Computed values

Compound; Symmetry; System; Method; Remark; Result
α-cristobalite SiO2(101) with 4.9 single silanols per nm²; -; band of the antisymmetric Si-O stretch of O bonded to two Si (one mode per cell) at the reacting site before the step O-SiMe3* + InMe3 → O-InMe2* + SiMe4 (earlier: SiMe3(NMe2) binds at O-H and loses NMe2 as HNMe2), 1.6 nm² cell; DFT (PBEsol); "not checked against measurements; rough, from few k-points"; absolute IR intensity A per cell (E ∥ surface, both directions summed) 10 km/mol
reaction IrO(MeCp)* → IrO* + (MeCp)* on Ir(100); -; -; harmonic transition-state theory on RPBE//rev-vdW-DF2; an adsorbate's ring lies on the surface, and has nearly left its metal; "log10 of the forward rate constant in s⁻¹ at 200 °C 10.4; log10 of the forward rate constant in s⁻¹ at 300 °C 10.8; log10 of the forward rate constant in s⁻¹ at 400 °C 11.1"
β-Ga2O3; C2/m; C on O's site next to Hf on Ga's site, charge -1, on the Ga site with 6 O at 1.94 to 2.08 Å and the O site with 4 Ga at 1.87 to 2.08 Å, atom: Hf with 5 O at 2.00 to 2.25 Å and 1 C at 2.10 Å, part of the defect; PBEsol ΔSCF on r²SCAN geometries; "such values missed their lab check, which had only other elements; the frozen core may make Hf's shifts 10 to 20% too large"; Hf 4f core-level shift with respect to Hf_Ga in the +1 charge state -1.76 eV
tetragonal HfO2; -; Ir_Hf center; G0W0@r²SCAN + r²SCAN relaxation energies; "spin-orbit coupling matters here, and is left out; less sure for a partly filled d or f shell; the host's gap may be too narrow; not converged with the cell's size; not checked against measurements"; "ε(−/0) − E_v 3.20 eV; ε(3−/−) − E_v 3.75 eV"
HCl-mediated In–O bond scission in the In2O3 model cluster InF2(H2O)-OIn(OH)2(H2O) in water; -; 3 additional explicit water molecules, 1 M preassociated etchant, incoming ligand binds to the metal first; r²SCAN-D4/SMD//B3LYP-D4; "this method missed its lab check; includes the metal's uptake of water; the metal may hold too few waters; forms with a further bridge, which can be much lower, were left out"; "ΔG_TS1 relative to the sum of the isolated reactants (In–Cl bond making, T = 25 °C) -90.3 kJ mol⁻¹; Gibbs energy with respect to the infinitely separated reactants of the intermediate with the bond intact and a new group other than water coordinated to the metal at 25 °C -137.2 kJ mol⁻¹; ΔG of TS2 vs. separated reactants (In–O cleavage, 25 °C) -102.5 kJ mol⁻¹; Gibbs free energy change from the separated reactants to the product complex at 25 °C -112.4 kJ mol⁻¹"
TaN; P-62m, no. 189; interstitial vanadium diffusion; PBEsol on r²SCAN geometries; not checked against measurements; "activation energy for migration within the (001) plane 1.26 eV; migration barrier in all three dimensions 1.35 eV"
O-vacancy–S complex near the SiO2/Si0.75Ge0.25(001) interface (Si0.75Ge0.25 strained to Si); -; 0.3 Å from interface 1 on the Si0.75Ge0.25 side; HSE06 hybrid DFT; "one site in one model; shallow levels aren't counted"; equilibrium defect charge state across the full band gap of Si0.75Ge0.25 0.00 e
AlN(0001) surface with three F atoms per four surface Al atoms; -; "surface Al atom (bonded to 3 N, and to Cl of the adsorbate; 1.8 Å below the adsorbate-free surface's top heavy atom) beside intact adsorbed AlMe2Cl, surface concentration Γ = 1.00 nm⁻²"; r²SCAN ΔSCF on r²SCAN+rVV10 geometries; "its lab check passed, but had no case like this; the slab has an unscreened polarization field; at best metastable, as a reacted form is lower; a bond of the surface opens"; core-hole screening contribution to the Al 2p3/2 BE shift relative to the substrate signal 0.11 eV
Re; P63/mmc, no. 194; Nb_Re center; RPBE on r²SCAN geometries; not checked against measurements; solution energy of Nb relative to bulk Nb 0.61 eV
the second transition state in the aqueous cleavage of the Si-Ge bond of Si(GeH3)(OH)F-GeH3 (a cluster model of SiGe) by water; -; "3 further explicit waters, in pure water, associative path; at this point: Si-Ge breaks"; ωB97M-V/SMD//B3LYP-D4; -; "WBI of the Si–Ge bond to the leaving group 0.32; central Si atomic charge (IAO) 1.48 e; leaving-germanium IAO charge -0.28 e"
fluorinated bixbyite In2O3(111), with 3.4 F per nm²; -; reaction In(tfac)* + F* + Htfac(g) → In(tfac)2* + HF(g) (tfac = trifluoroacetylacetonate) at a top In atom (originally bonded to 3 O and 3 F), 1.78 nm² cell; r²SCAN+rVV10; "not checked against measurements; a state may be metastable"; reaction energy of the ligand's uptake 0.42 eV
theta-Al2O3; C2/m; vacancy of Al, on the Al site with 4 O neighbours at a mean 1.77 Å, net spin 2 μB at charge -1 and 1 μB at charge -2, in a metastable form at charge -1; r2SCAN meta-GGA; "from an extrapolated curve; such barriers missed their lab check, and real ones can be far lower"; "height of the crossing point above the initial-state minimum in the configuration coordinate diagram, hole capture at q = -2 0.01 eV; Marcus activation energy for hole capture by the defect in charge state -2 0.00 eV"
reaction Ru(cod)(CO)3* + O* → Ru(cod)(CO)2* + CO2* on Ru(0001) precovered with 7.5 O per nm²; -; 1.59 nm² cell, cod: 1,5-cyclooctadiene; RPBE//rev-vdW-DF2; "a ligand is bound by another atom than usual; the barrier may be too low, as DFT didn't follow the whole path; DFT didn't follow the whole path"; activation barrier with respect to the separately adsorbed reactants 1.94 eV
bimolecular gas-phase insertion step GeH2 + HfF4 → Hf(GeH2F)F3; -; -; collision-limit rate theory on CCSD(T)//ωB97X-D3(BJ); "the same calculation in ωB97M-V missed its lab check on rates; no saddle was found, and the real rate may be far lower; may be far slower at low pressure; the bond is only partly broken in the product"; "common logarithm of an upper bound on the second-order rate coefficient in cm³ molecule⁻¹ s⁻¹ at 100 °C in the infinite-pressure limit -9.5; common logarithm of an upper bound on the second-order rate coefficient in cm³ molecule⁻¹ s⁻¹ at 200 °C in the infinite-pressure limit -9.5; common logarithm of an upper bound on the second-order rate coefficient in cm³ molecule⁻¹ s⁻¹ at 300 °C in the infinite-pressure limit -9.5; common logarithm of an upper bound on the second-order rate coefficient in cm³ molecule⁻¹ s⁻¹ at 400 °C in the infinite-pressure limit -9.5"
wurtzite GaN; P63mc; B on Ga's site next to Ca on Ga's site, charge -1, Cs symmetry, local vibrational mode: the 7th highest of 8 found about its light atoms, in a phonon gap; r2SCAN meta-GGA; the structure may be metastable in r2SCAN; angle between the c axis and the displacement of the defect B atom 79 °
Al3Ir; P63/mmc, no. 194; freestanding 0.77-nm-thick (0001)-oriented thin film, 6-atomic-layer slab, both surfaces Al-terminated and cut 1.32 Å above the next Al/Ir layer, T = 300 K, transport along [11-20], projected onto atomic spheres; r2SCAN meta-GGA; "magnetic here, unlike the bulk, perhaps spuriously; another spin state competes"; "G_layer/G_total (ballistic, layer 1 from the top, Al) 8.7 %; ballistic conductance projected onto layer 2 from the top (Al + Ir), normalized to the total 37.5 %; G_layer/G_total (ballistic, layer 3 from the top, Al) 3.7 %"
the reaction SiFCH3* → CH3* + SiF* on Si/Ti-terminated Ti5Si3(0001); -; -; harmonic transition-state theory on r²SCAN+rVV10//rev-vdW-DF2; "the same calculation in rev-vdW-DF2 missed its lab check on barriers; run without spin, with rev-vdW-DF2's change with spin added; the program warned about an electronic state"; "log10 of the forward rate constant in s⁻¹ at 200 °C -2.5; log10 of the forward rate constant in s⁻¹ at 300 °C 0.5; log10 of the forward rate constant in s⁻¹ at 400 °C 2.5; log₁₀(k_−1/s⁻¹), reverse step, per site with θ = 1 for each reacting adsorbate, T = 300 °C -1.9"
polar o-phase ZrO2 (Pca2_1) doped with Mg on 3.12% of cation sites, with 1.56% of the O sites vacant for charge compensation and a further 3.12% vacant uncompensated; -; stress-free, one Zr31MgO61 SQS, monodomain, 1 = long axis, 3 = polarization direction with fluorite as the nonpolar reference; r²SCAN+rVV10; not checked against measurements; "second-order elastic constant C44 74 GPa; second-order elastic constant C55 75 GPa; second-order elastic constant C66 108 GPa"
V_O near the Al2O3/InP(001) interface (In-terminated InP); -; 0.1 Å into the amorphous Al2O3 from interface 1, the upper cation-terminated (001) face of InP against Al2O3, at a site bonded to 1 Al + 2 In; r2SCAN meta-GGA; "one site in one model; one charge is only metastable; includes a wider rearrangement of the stack; a charge may be bound only by the small cell; the same calculation in HSE06 missed its lab check"; "thermodynamic charge-state transition energy (0/-1) from the valence band top of InP 1.45 eV; thermodynamic charge-state transition energy (-1/-2) from the valence band top of InP 1.76 eV"
β-Si3N4(0001) with 6.0 NH2 and 6.0 NH per nm²; -; reaction N-H* + Ge(OEt)4 → N-Ge(OEt)3* + EtOH (first ligand exchange), 1.50 nm² cell; rev-vdW-DF2//r²SCAN+rVV10; not checked against measurements; "adsorption energy E_ads of the reactant (negative = exothermic) -0.79 eV; ΔE from infinitely separated reactants to infinitely separated products -0.39 eV; ΔE_rxn (separated reactants → separated products, best site found) -0.48 eV; ΔE_rxn from separated reactants to products still adsorbed on the surface -0.72 eV; energy cost of releasing the product molecule from the surface into the gas phase 0.33 eV"
the reaction Mo(CH2CHCH2)Cp(CO)2* → Mo(CH2CHCH2)(CO)2* + (Cp)* on Mo(110) precovered with 1.1 (Cp) per nm²; -; 1.75 nm² cell; optB88-vdW//rev-vdW-DF2; "the same calculation in rev-vdW-DF2 missed its lab check on clean surfaces' barriers; the saddle has no imaginary mode on a rigid slab; a lower path may have been missed; DFT didn't follow the whole path"; energy of the activated complex relative to the reactant in the gas phase -2.95 eV
HfZrO4; Pc; vacancy of O next to interstitial H, on the O site with 2 Hf + 1 Zr neighbours at a mean 2.11 Å, net spin 1 μB at charge +2 and 0 μB at charge +1, in a metastable form at charge +1; HSE06 hybrid DFT; "one charge is never the lowest (negative U); the pair isn't bound at some charges; the host also self-traps holes; such values missed their lab check"; emission FWHM at 0 K for hole capture in charge state +1 0.48 eV
amorphous-phase TeO2; -; reaction Te-O + NH3 → Te-NH2 + H-O of one molecule with one Te-O bond, lowest of all such bonds tested; PBE0-D3(BJ) on r²SCAN+rVV10 geometries; "barely checked against measurements; a learned potential made the glass; probably about 0.2 eV too low, to judge by coupled cluster on molecules"; TS energy (relative to the isolated molecule and bare glass) 0.55 eV
[Ba(C2O4)(H2O)8] in water; -; "tricapped trigonal prismatic, singlet, ligand bound by 1 carboxyl O; ligand, in any protonation state: oxalate"; ωB97M-V/SMD//B3LYP-D4 with no outer waters; -; "q_IAO(ox) -1.76 e; IAO charge on the most positive H 0.423 e"